Crystal, Symmetry, Case, Functional, Result
LiCuClBr, P3m1, "(11-20) surface, 7.8 Å film", HSE06, ionization energy 6.49 eV
ZrV₂, I4₁/amd, "ε_biaxial = +2.4%, strain plane (001)", AM05, density of states within about 0.4 eV of the Fermi level 1.805 states/eV per atom